[HSE06 hybrid DFT] monoclinic Zn2MgRb2Se4 in C2/m, Ca_Mg defect, substituted fraction x = 1/4: ΔE_sub = -1.58 eV